Simulation summary

| Crystal | Space group | Case | Method | Electron affinity χ [eV] |
|---|---|---|---|---|
| ZrP2O6F2 | - | two-dimensional (2D) nanosheet | r²SCAN+D3(BJ)-ATM | 3.40 |
| TiS3 | Cmcm, no. 63 | two-dimensional (2D) nanosheet, number of layers: 1 | HSE06+D3 | 4.66 |
| CaCO3 | P-1, no. 2 | (001)-oriented surface, film thickness 18.7 Å | PBEsol | 1.49 |
| ScInS2 | P63/mmc, no. 194 | (11-20)-oriented surface, film thickness 7.3 Å | PBEsol | 3.25 |
| Be2HgZn3S6 | C2, no. 5 | (100)-oriented surface, film thickness 5.6 Å | r2SCAN | 3.66 |
| Ga5AlN3Sb3 | Cm, no. 8 | (010)-oriented surface, film thickness 16.7 Å | PBEsol | 4.14 |
| YBiO4 | P2/c, no. 13 | (001)-oriented surface, film thickness 5.4 Å | mTASK | 4.58 |
| RbBeI3 | C2/m, no. 12 | (001)-oriented surface, film thickness 18.0 Å | LDA | 2.29 |
| Ag2Zn2TeO6 | C2/m, no. 12 | (010)-oriented surface, film thickness 9.2 Å | mBEEF | 4.12 |
| TiSn2Pt2Se10 | - | sheet | r²SCAN+D3(BJ)-ATM | 5.43 |
| In3Al2P5 | C2, no. 5 | (100)-oriented surface, film thickness 13.5 Å | MS0 | 4.04 |
| TeO2 | Fdd2, no. 43 | (010)-oriented surface, film thickness 10.6 Å | r2SCAN | 2.55 |